## hydroxylated anatase-phase TiO2 (001), terminal OH site density 4.7 per nm², reaction O-Ti(NMe2)3* + O → O-Ti(NMe2)2(NMeCH2)* + OH (hydrogen abstraction by a radical; following O-H* + Ti(NMe2)4 → O-Ti(NMe2)3* + HNMe2; the grafted Ti is bonded to one O of the surface), surface supercell of 1.28 nm²
r²SCAN+rVV10 results
remark: its electronic state is in doubt; the starting surface has a lower form
ZPE contribution to the overall reaction energy, with reactants and products both at infinite separation: -0.05 eV

## Ge(001)-(2×1):H, reaction GeCl4(g) + H* → GeCl3* + HCl(g) (exchange with a surface group; the two bonds swap partners) at a surface Sn atom next to Ge, surface supercell of 2.56 nm²
r²SCAN+rVV10 results
ZPE contribution to the overall reaction energy, with reactants and products both at infinite separation: -0.02 eV

## F-terminated Si(110) with one F per top-layer Si atom, etch step Br(g) → Br (on its neighbour Si), with the surface's Si-Si parted (the first reaction of Br• near the Si-Si chain bond of (*Si)(*SiF)2SiF), cell area 1.25 nm²
r²SCAN+rVV10 results
remark: without the halogen atom's spin-orbit coupling
ΔZPE of reaction (separated reactants → product): 0.01 eV